First-principles data

Calculations on cubic IrPtSi (F4̄3m, no. 216) with SevenNet-l3i5 (machine-learned potential) yield a lowest zone-center optical phonon frequency (negative if imaginary) of 143.0 1/cm.
With DFT (r2SCAN), we obtain for FeSi-type ruthenium monosilicide (biaxial ε∥ = -0.75%, (001) plane) a lowest zone-center optical phonon frequency (negative if imaginary) of 166.7 1/cm.
With SevenNet-l3i5 (machine-learned potential), we obtain for tetragonal ZnHgMg₂O₄ (P4mm, no. 99) a lowest zone-center optical phonon frequency (negative if imaginary) of 49.74 1/cm.
Calculations on tetragonal WMo₂HfN₂ (P4mm, no. 99) with PET-OMat-S (machine-learned potential) yield a lowest zone-center optical phonon frequency (negative if imaginary) of 103.0 1/cm.